We ran DFT-r2SCAN on Ta₃Se₄ (P6₃/m) and found that its modulus of elasticity in shear is 50 GPa and its Young modulus is 126 GPa. We ran DFT-r2SCAN on Hf₈In₄N₅(0001) (P3̄m1) and found that its r2SCAN E_ads(H₂O, molecular) is -0.33 eV.